Computed values

Crystal, Symmetry, System, Method, Remark, Result
the reaction AlF* + H* → Al* + HF* on Rh(100), -, -, harmonic transition-state theory on rev-vdW-DF2, this method missed its lab check on barriers; no saddle was found on the path, "log10 of the forward rate constant in s⁻¹ at 200 °C, per site at unit coverages -8.7; log10 of the forward rate constant in s⁻¹ at 300 °C, per site at unit coverages -4.5; log10 of the forward rate constant in s⁻¹ at 400 °C, per site at unit coverages -1.6"
"hydroxylated monoclinic ZrO2(-111), with 4.5 bridging OH per nm²", -, "O atom (bonded to H and O; donating an H bond to O) of intact adsorbed H2O2, coverage 0.75 per nm²", PBEsol ΔSCF on r2SCAN+rVV10 geometries, "its lab check passed, but had no case like this; at best metastable, as a reacted form is lower; a bond of the surface opens; less sure, as electrons probably drifted into a level that the hole pulls down", "O 1s binding energy (referenced to the vacuum level of the adsorbate-free surface, calibrated to one measured line) 537.74 eV; O 1s relative binding energy (substrate line set to zero) 2.91 eV"
elemental silicon (Si), -, "interstitial copper atom (Cuᵢ), charge 0, spin 1/2, about Td symmetry, nucleus: Si with 4 Si at 2.36 Å, 7.09 Å from the atom with the most spin, mean of 12 alike", DFT-HSE06, probably depends on the cell's size, Voronoi spin population of the atom 0.004 electrons
α-quartz SiO₂(0001) with 9.7 × 10¹⁴ F atoms/cm², -, "etch step (*O)SiF3 + CH3F(g) → *OCH3 + SiF4(g) (CH3F breaking the last Si-O back bond; once the site has reacted with 1 HF), 1.44 nm² supercell", HSE06-D3(BJ)//r2SCAN+rVV10 with a ωB97M-V cluster correction, not checked against measurements; other bonds change too, reaction energy ΔEr (free reactants → free products) -0.11 eV; reaction energy from separated reactants to adsorbed products -0.32 eV; desorption energy of the gas-phase product 0.21 eV
rutile stannic oxide, -, "fluorine-nitrogen pair (FO–NO), charge +1, spin 1/2, about C2v symmetry, nucleus: Sn with 5 O at 2.03 to 2.07 Å and 1 N at 2.15 Å, 2.15 Å from the atom with the most spin", PBEsol on HSE06 geometries, -, Voronoi spin population of the atom -0.004 electrons
reaction H₂* + Br* → HBr* + H* on Hf/N-terminated HfN(100), -, -, r2SCAN+rVV10//rev-vdW-DF2, "the same calculation in rev-vdW-DF2 missed its lab check; a lower path, on which other bonds change too, may exist; freeing the products takes more than this barrier; the path's real top is probably higher; probably too high; only an estimate, as no saddle converged; a reactant or product has no intact minimum", activation barrier with respect to the separately adsorbed reactants 2.05 eV
NH₃ adsorbed on the (10-15) surface of Ru precovered with 2.4 Me-amd per nm², -, "1.69 nm² cell, Me-amd: N,N'-dimethylacetamidinate", optB88-vdW//rev-vdW-DF2, the same calculation in rev-vdW-DF2 missed its lab check on clean surfaces; the clean surface's cell may differ in width, adsorption energy penalty vs. the clean surface (positive = weaker binding) 0.38 eV
"the aqueous conversion of [B(C2H3O2)2(OH)(H2O)] (tetrahedral, singlet, ligand bound by 2 carboxyl O) to [B(C2H3O2)2(OH)] (trigonal planar, singlet, ligand bound by 2 carboxyl O)", -, "balanced by liquid water; ligand, in any protonation state: acetate", PBE0-D3(BJ)/SMD//B3LYP-D4 with no outer waters, not checked against measurements, standard Gibbs energy difference (products − reactants) at 25 °C 8.8 kJ mol⁻¹
hafnon (hafnium orthosilicate), -, "silicon-vacancy pair (SiHf–VHf), lowest formation energy configuration for each q", DFT-HSE06, the supercell may bias an open shell's anisotropy; not checked against measurements, "linear strain dependence of the formation energy under in-plane biaxial tension on (001), defect charge -1, Fermi level pinned at the valence band edge -11 meV/%; minimum ∂E_form/∂ε over orientations, uniaxial tension along [100] with lateral relaxation, charge state -1, Fermi level at Ev -49 meV/%; formation energy change per unit tensile strain under [100] uniaxial stress, highest value over orientations, q = -1, EF at the valence band maximum 39 meV/%"
Au_6 on clean InP(110), -, "best structure from the search, no reaction with the substrate", r2SCAN+rVV10, this method missed its lab check; rests on an intact structure that is metastable against reacting with the surface; the flat form isn't level, "energy gain per atom on clustering of isolated adatoms (positive if clustering is favourable) 0.64 eV; ΔE per atom relative to bulk metal 0.56 eV; energy released per atom on forming the adsorbed cluster from free gas-phase atoms (positive if exothermic) 3.26 eV; fragmentation energy, N → 4 + 2 atoms, both fragments adsorbed 0.41 eV; fragmentation energy, N → 3 + 3 atoms, both fragments adsorbed 0.62 eV"
amorphous InGaZnO4, -, "In atom (neighbours O at 2.09, 2.12, 2.14 and 2.20 Å; nearest metal Zn at 3.14 Å; 1.98 Å from the defect) at an O vacancy holding one H (charge 0; as H on metal; the missing O was bonded to 2 In and 1 Zn; nearest metals In at 2.0 Å, In at 2.0 Å, Zn at 2.2 Å, Ga at 2.9 Å and Ga at 3.0 Å)", LAK on r2SCAN geometries, not checked against measurements; a learned potential made the glass; it may ionize in a larger cell; the isotropic part lacks core polarization; this form is never the stable one in HSE06, Fermi contact term for ¹¹⁵In 1339 MHz; ¹¹⁵In A-tensor principal value (smallest by absolute value) 1293 MHz; ¹¹⁵In HFCC (intermediate-magnitude principal component) 1298 MHz; principal value of A(¹¹⁵In) with the largest magnitude 1425 MHz
SiI₂* → SiI* + I* on Si-terminated NbSi₂(10-12) with 15.6 Si/nm² preadsorbed, -, 1.53 nm² surface supercell, rev-vdW-DF2, the layer has a lower arrangement that the search missed; the surface itself rearranges; the layer is metastable, "length of the breaking I-Si bond in the transition state 3.08 Å; ν‡ (magnitude of the imaginary frequency, fixed slab) 110 1/cm; Bader charge on the adsorbate in the transition state (net) -0.38 e; E_ZPE(TS) − E_ZPE(IS) -0.01 eV"
pristine RuAl(110), -, "ordered monolayer of the carboxylic acid C12H24O3 (R-COOH → RCOO* + ½ H2, R = 11-hydroxyundecyl), 2-molecule cell, 5.32 molecules/nm²", BEEF-vdW on rev-vdW-DF2 geometries, this kind of calculation missed its lab check; r2SCAN+rVV10's magnetism here may be an artefact; such changes were mostly too negative, coating-induced work function change -0.66 eV
a-InZnO (In:Zn = 2:1), -, "In atom (bonded to 6 O; 3.04 Å from the defect) at an O vacancy holding one H (charge -1; as H on metal; the missing O was bonded to 3 In; nearest metals In at 1.8 Å, In at 2.1 Å, In at 2.7 Å, In at 3.5 Å and In at 3.6 Å)", LAK on r2SCAN geometries, "such values missed their lab check, which had only other elements; a learned potential made the glass; it may ionize in a larger cell; metals trap two of the electrons, and in HSE06 such forms are almost never as stable as charge +1", ¹¹⁵In quadrupole coupling C_Q (eQV_zz/h) -242 MHz
TiN(001)/a-HfO₂/a-SiO₂/TiN(001) with 1.7 nm⁻² of excess O, -, Hf atom (bonded to 5 O at 2.00 to 2.35 Å and 1 F at 2.04 Å; bonded to the added F; 3.7 Å into the amorphous HfO2 from the electrode's outer plane) at F on O's site (2.1 Å into the amorphous HfO2 from the electrode's outer plane) in a stack, DFT-r2SCAN, "one small model of the interface; the stack has a lower, rebuilt form", Bader partial charge q of hafnium (ground state) 2.71 e
gaseous GeH2(CF3), -, name: dihydrido(trifluoromethyl)germanium, binary-encounter-Bethe (BEB) theory on G0W0 levels//ωB97X-D3(BJ), not checked against measurements, "σ_ion (total, electron impact, 70 eV) 8.77 Å²; σ_ion (total, electron impact, 100 eV) 8.94 Å²; σ_ion (total, electron impact, 200 eV) 7.65 Å²; σ_ion (total, electron impact, 500 eV) 4.81 Å²; σ_ion (total, electron impact, 1000 eV) 3.01 Å²"
added Ti atom in a-AlN, -, "most stable site in each amorphous cell, cell-averaged", DFT-r2SCAN, not checked against measurements; a learned potential made the glass; an electronic state is unsure, (+2/+1) thermodynamic transition level above the valence band edge 1.26 eV; (+1/0) thermodynamic transition level above the valence band edge 2.08 eV
ScF3(100) at its fivefold site, -, "reaction Sc* + F* + CF3COOH(g) → Sc(CF3COO)* + HF(g) at a top Sc atom (originally bonded to 5 F), 1.62 nm² cell", RPBE//r2SCAN+rVV10, not checked against measurements; includes a rearrangement of the surface, energy of reaction for ligand uptake -0.18 eV
dipalladium silicide (Pd₂Si), No. 189, "vacancy-mediated migration of rhenium, substituting for Pd, as a complex with a vacant Pd site", RPBE on r2SCAN geometries, not checked against measurements; activation energies built on it missed their lab check, "migration energy along [001] 1.40 eV; upper bound on the 3D migration barrier 1.64 eV; highest transition-state energy among the impurity hops, referenced to the ground-state impurity–vacancy complex 1.40 eV"
CrF₃(01-12) at its fivefold site, -, "reaction Cr(Me2amd)* + 2 F* → Cr vacancy + CrF2(Me2amd)(g) (Me2amd = N,N'-dimethylacetamidinate) at a top Cr atom (originally bonded to 5 F), surface unit cell of 1.27 nm²", rev-vdW-DF2//r2SCAN+rVV10, not checked against measurements; includes a rearrangement of the surface; its electronic state is in doubt, desorption energy (E_des) of the etch product 6.14 eV
a-InGaZnO (In:Ga:Zn = 3:1:2), -, "O atom (bonded to 2 In and 1 Ga; 3.63 Å from the defect) at interstitial H (charge -1; as a hydroxyl; nearest metals In at 2.5 Å, In at 2.6 Å, Zn at 2.6 Å, Zn at 2.7 Å and Zn at 2.7 Å)", LAK on r2SCAN geometries, "such values missed their lab check; a learned potential made the glass; metals trap two of the electrons, and in HSE06 such forms are almost never as stable as charge +1; includes a lasting rearrangement of the glass", nuclear quadrupole coupling constant C_Q of ¹⁷O 4.59 MHz
a-GaZnO (Ga:Zn = 2:1), -, "Ga atom (bonded to 5 O; 3.44 Å from the defect) at an O vacancy (charge 0; the missing O was bonded to 2 Ga and 1 Zn; nearest metals Ga at 1.4 Å, Ga at 1.5 Å, Zn at 2.1 Å, Zn at 3.1 Å and Ga at 3.1 Å)", DFT-r2SCAN, such values missed their lab check; a learned potential made the glass, ⁷¹Ga quadrupole coupling C_Q (eQV_zz/h) 19.6 MHz; asymmetry ηQ of the quadrupole coupling tensor 0.43
germanium monotelluride (GeTe), No. 160, "polar rhombohedral structure, in compression along [0001], other stresses relaxed", DFT-r2SCAN, -, σ_true (compression positive) at compressive strain ε = 0.8% 0.19 GPa; σ_true (compression positive) at compressive strain ε = 2% 0.57 GPa; σ_true (compression positive) at compressive strain ε = 4% 1.27 GPa; σ_true (compression positive) at compressive strain ε = 6% 2.11 GPa
a-InGaZnO (In:Ga:Zn = 2:3:1), -, "Ga atom (bonded to 5 O at 1.82 to 2.10 Å), pristine, quenched model 3", HSE06 on r2SCAN geometries, such values missed their lab check; a learned potential made the glass, ⁷¹Ga quadrupole coupling C_Q (eQV_zz/h) 17.7 MHz
the product complex of the gas-phase protolysis Rh(EtCp)(CO)2 + N2H4 → Rh(NH2NH)(CO)2 + EtCpH, -, singlet; EtCpH: 1-ethylcyclopentadiene, ωB97X-D3(BJ), -, r(Rh–C) of the scissile bond 3.61 Å; Mayer bond order (MBO) of the Rh–C bond cleaved during the reaction 0.00; r(H–N) of the scissile bond 4.02 Å; Mayer bond order (MBO) of the H–N bond cleaved during the reaction 0.00; separation of the rhodium and nitrogen atoms between which the reaction forms a bond 2.01 Å; Mayer bond order for the rhodium–nitrogen bond established in the course of the reaction 1.23
a-InGaZnO (In:Ga:Zn = 1:2:1), -, "Zn atom (neighbours O at 1.95, 1.99, 2.13 and 2.28 Å; H at 1.69 Å; nearest metal Ga at 2.79 Å; 1.69 Å from the defect) at interstitial H (charge -1; as H on metal; nearest metals Zn at 1.7 Å, Ga at 1.9 Å, Zn at 2.4 Å, Ga at 2.5 Å and In at 3.4 Å)", LAK ΔSCF on r2SCAN geometries, "not checked against measurements; a learned potential made the glass; usually not the lowest form at this charge; without the cell's charged background, about 0.2 eV higher per unit of positive charge", Zn 2p core-level binding energy shift relative to the Zn average in the defect-free film -0.04 eV
elementary step MoOBr* + * → MoBr* + O* on Mo₅Si₃(110) with Si termination, -, -, rev-vdW-DF2, this method puts whole depositions too far uphill, reaction energy with each species adsorbed separately -0.12 eV
bare Cu2O(111), -, "C atom (in C5H8N2; bonded to 3 H and N; one of 2 alike) of reacted 1,3-dimethylimidazol-2-ylidene (turned into C5H8N2O (with O from the slab, with no bond to the surface)), coverage 0.81 per nm²", HSE06 ΔSCF on r2SCAN+rVV10 geometries, "not checked against measurements; another termination may be more stable; the surface is metastable, as it has a lower form; includes a rearrangement of the slab; other products may be lower", core-level C 1s binding-energy shift (relative to C bonded to 3 H and N in gaseous IMe) 0.02 eV
adsorbed W4 cluster on otherwise adsorbate-free wurtzite ZnO(10-10), -, "best structure from the search, no reaction with the substrate", r2SCAN+rVV10, this method missed its lab check; rests on an intact structure that is metastable against reacting with the surface, energy gain per atom on clustering of isolated adatoms (positive if clustering is favourable) 2.44 eV; ΔE for detaching one adatom to infinite separation on the surface 3.42 eV
a-InGaZnO (In:Ga:Zn = 3:2:1), -, "Zn atom (bonded to 6 O; 3.59 Å from the defect) at interstitial H (charge -1; as H on metal; nearest metals In at 1.8 Å, In at 2.2 Å, Zn at 2.8 Å, In at 3.2 Å and Ga at 3.4 Å)", DFT-r2SCAN, such values missed their lab check; a learned potential made the glass; usually not the lowest form at this charge, zinc-67 quadrupolar coupling C_Q 20.3 MHz; asymmetry ηQ of the quadrupole coupling tensor 0.84
reaction Cu(hfac)(cod)* → Cu(cyclo[CCH2CH2CHCHCH2CH2CH])(hfac)* + H* on Al-terminated θ-CuAl2(001) precovered with 21.9 Cu per nm², -, "1.83 nm² cell, cod: 1,5-cyclooctadiene, hfac: hexafluoroacetylacetonate", optB88-vdW//rev-vdW-DF2, the same calculation in rev-vdW-DF2 missed its lab check on clean surfaces' barriers; the surface itself rearranges; counts from the reactant's rearranged layer; the layer is metastable, transition-state energy relative to the gas-phase reactant -1.34 eV
the gas-phase abstraction Co(EtCp)2 + H → Co(cyclo[C(CH2CH2)CHCHCHCH])(EtCp) + H2, -, -, ωB97M-V//ωB97X-D3(BJ), "this method missed its lab check on transition metals' reaction enthalpies; a species has a lower, rearranged form", enthalpy of reaction at 298 K -9.4 kJ mol⁻¹; reaction free energy ΔG at 100 °C and 1 bar -20.4 kJ mol⁻¹; reaction free energy ΔG at 200 °C and 1 bar -23.6 kJ mol⁻¹; reaction free energy ΔG at 300 °C and 1 bar -27.1 kJ mol⁻¹; reaction free energy ΔG at 400 °C and 1 bar -30.6 kJ mol⁻¹